DFT results

Calculations on TiSi2 growth by thermal ALD from successive pulses of TiF4, SiH4 and H2 on a C54-TiSi2(111) substrate with Si termination (doses: 10 Pa for 2 s then 100 Pa for 10 s then 100 Pa for 10 s, with 5 s purges) with a mean-field microkinetic model on rev-vdW-DF2 (worse than guessing on published processes) (remark: this model missed its lab check; some by-products' volatility is assumed; saturation is unsure, as dense layers rebuild the surface; rests on which adsorbates are assumed to crowd each other; a dose's limit may be the assumed depth at some temperatures) yield an ALD window start temperature (temperature scan 50 to 400 °C) of 250 °C and an upper temperature limit of the ALD window (scanned from 50 to 400 °C) of 400 °C.
Calculations on Ge solute atom at an Si lattice site, coherent TB on (111), in cubic Si (silicon) [Fd-3m, No. 227] (charge state 0, relative to its bulk site) with HSE06 on r2SCAN geometries (VASP) (remark: not checked against measurements) yield a segregation energy in a hexagonally stacked layer 1.2 Å from the fault centre of -0.013 eV and a site energy ΔE in a cubic (ABC) stacking environment, 2.0 Å from the central plane of the planar defect of 0.004 eV.
Calculations on the inclusion of four hexagonally stacked layers on (111) in GaAs [F-43m] (both faces together) with r2SCAN yield an expansion normal to the fault plane of 0.068 Å and an electron potential energy discontinuity at the fault, positive if higher on the cation-face side of -0.002 eV.
With HSE06 on r2SCAN geometries, we obtain for an In atom (bonded to 4 O and 2 H; to 5 O without the defect; 1.81 Å from the defect) at an O vacancy holding two H (charge 0; as two H on metals; the missing O was bonded to 3 In and 1 Zn; nearest metals In at 1.8 Å, Zn at 2.0 Å, In at 2.2 Å, In at 2.6 Å and Ga at 3.5 Å) in non-crystalline InGaZnO4 (remark: such values missed their lab check, which had only other elements; a learned potential made the glass; includes a lasting rearrangement of the glass) a ¹¹⁵In C_Q of 245 MHz.
With rev-vdW-DF2, we obtain for the reaction Hf(NH)Br2* → HfNBr2* + H* on Hf/N-terminated HfN(100) (remark: this method missed its lab check; the program warned about an electronic state; the barrier may be too low, as DFT didn't follow the whole path) an E_TS − E_IS, with the adsorbed reactant as initial state of 1.01 eV.
Calculations on the reaction CH3C(C)C(C)CHCHCC* + O* → CH2C(C)C(C)CHCHCC* + OH* on the Ru(0001) surface with harmonic transition-state theory on r2SCAN+rVV10//rev-vdW-DF2 (remark: the same calculation in rev-vdW-DF2 missed its lab check on barriers) yield a log10 of the forward rate coefficient in s⁻¹ per surface site at 200 °C, for unit coverages of the reactants of -0.6, a log10 of the forward rate coefficient in s⁻¹ per surface site at 300 °C, for unit coverages of the reactants of 1.7, a log10 of the forward rate coefficient in s⁻¹ per surface site at 400 °C, for unit coverages of the reactants of 3.4 and a log10 of the reverse rate constant in s⁻¹ at 300 °C, per site at unit coverages of 6.4.
With rev-vdW-DF2//r2SCAN+rVV10, we obtain for the reaction [C4H9S]* + Ru(EtCp)2 → EtCp* + [C4H9S]Ru(EtCp) (Ru(EtCp)2 = bis(ethylcyclopentadienyl)ruthenium) at a full inhibitor layer of butanethiol (bound by BuSH + OH* → C4H9S* + H2O; 5.6 per nm²) on Cu2O(100) with 5.6 bridging OH per nm² (a model of copper's native oxide) (1.43 nm² cell) (remark: not checked against measurements; a surface atom is drawn up, over an unknown barrier; an inhibitor lifts off the surface, over an unknown barrier; from a constrained structure, not a true saddle) an E_TS − E(separated reactants) of 5.67 eV.
With HSE06, we obtain for O at the Si position (O(Si)) in FeSi-type ruthenium monosilicide a d_NN(O–Ru) at q = 0 of 1.99 Å and an oxygen displacement from the lattice site in the 0 charge state of 0.51 Å.
Calculations on Ti on Si's site in beta-Si3N4 [P63/m] (charge -2, spin 1, about Cs symmetry, nucleus: N with 3 Si at 1.72 to 1.76 Å, 3.25 Å from the atom with the most spin) with r2SCAN on HSE06 geometries (remark: in a test radical the isotropic part was over 25% off the all-electron value) yield an isotropic hyperfine parameter A_iso of ¹⁴N of 5.58 MHz and a ¹⁴N anisotropic hyperfine constant b (A∥ = a + 2b) of 0.40 MHz.
Calculations on the reaction MoCl5 → MoCl4* + Cl* at a full inhibitor layer of butylphosphonic acid (bound by BuPO3H2 → PC4H10O3* + ½ H2; 5.6 per nm²) on TiN (100), bare (supercell area 1.78 nm², p_gas = 10 Pa) with transition-state theory on optB88-vdW//r2SCAN+rVV10 (remark: not checked against measurements; a surface atom is drawn up, over an unknown barrier; from a constrained structure, not a true saddle; the adsorbed precursor is ionized, so this holds only at about one per cell; the final products' energy is unknown; with estimated vibrations) yield a lg(r_net / s⁻¹) per site, competing pathways excluded, T = 250 °C of -50.1, a lg(r_net / s⁻¹) per site, competing pathways excluded, T = 400 °C of -39.4 and a lg(r_net / s⁻¹) per site, competing pathways excluded, T = 550 °C of -32.6.
Calculations on an ordered monolayer of the thiol C12H26S (R-SH → RS* + ½ H2, R = dodecyl) on adsorbate-free Rh(111) surface (molecular coverage 4.02 nm⁻², 1 per periodic cell) with rev-vdW-DF2 (remark: this kind of calculation missed its lab check; such tilts were far too large) yield a cant angle of the chains from the surface normal of 46 deg.
Calculations on SiCl2N(CH3)2 on Co/Si-terminated CoSi2(110) with optB88-vdW//rev-vdW-DF2 (remark: the same calculation in rev-vdW-DF2 missed its lab check) yield a formation energy referenced to gas-phase CH4, NH3, SiH4, HCl and H2 of -1.80 eV.
With PBEsol, we obtain for pseudomorphic tungsten on a bare TaC (100) surface (remark: the same calculation in r2SCAN+rVV10 missed its lab check on wetting) an energy cost per film atom of growing monolayer 1 from strain-free bulk metal (negative when wetting is favoured) of 1.85 eV, an incremental formation energy per atom of layer 2 vs. unstrained bulk metal of -0.43 eV, an incremental formation energy per atom of layer 3 vs. unstrained bulk metal of 0.31 eV, an excess surface energy of the monolayer-covered substrate over the bare substrate, bulk-metal reference of 2.98 J/m^2 and an energy released per atom on forming the first monolayer from free gas-phase atoms (positive if exothermic) of 7.30 eV.
Calculations on an extra O atom in amorphous Ta4N (in one cell, at the most stable site, with nearby atoms Ta 2.02, Ta 2.05, Ta 2.09, Ta 2.14 Å away, without zero-point energy) with r2SCAN (remark: not checked against measurements; a most stable site has a host atom moved to another place, and a lower one may have been missed; a learned potential made the glass) yield a solution energy E_s per dissolved atom at the energetically preferred site, from O2 gas (spin S = 1) of -4.39 eV.
With transition-state theory on ωB97M-V//PBE0-D3(BJ), we obtain for the gas-phase reaction BCl2(NEtMe) → BCl2(NHMe) + C2H4 (remark: not checked against measurements) a log10 k∞ (s⁻¹) at 200 °C of -24.3, a log10 k∞ (s⁻¹) at 300 °C of -17.6 and a log10 k∞ (s⁻¹) at 400 °C of -12.9.
With r2SCAN, we obtain for the Σ3 (55-1)/(117)[1-10] asymmetric tilt grain boundary in bcc Mo a smallest distance between two Mo atoms of 2.46 Å.